DFT results

CeCo3B2 (P6/mmm, no. 191), v_Co× center, 36-atom supercell, referenced to the pure elements by HSE06 (remark: doubtful: it includes the strain energy of another functional's geometry) => formation energy 2.47 eV